Computed values

K2Sb2STe2Se (P1) was studied in HSE06, where its energy of mixing from K2Sb2SSe3 and K2Sb2STe3 in the P1 structure equals 13.47 meV/atom.